trigonal Co2Cu7 (space group P-31m, No. 162); SevenNet-l3i5 (machine-learned potential); lowest zone-center optical phonon frequency (negative if imaginary) 98.39 cm-1
orthorhombic Li7Cu (space group Pmmm, No. 47); PBEsol; lowest zone-center optical phonon frequency (negative if imaginary) 50.91 cm-1
monoclinic CrCo2 (space group Cm, No. 8); MACE-MPA-0 (machine-learned potential); lowest zone-center optical phonon frequency (negative if imaginary) 117.2 cm-1
C36H22Br3N10 (space group P-1); r2SCAN+D3(BJ); lowest zone-center optical phonon frequency (negative if imaginary) 29.03 cm-1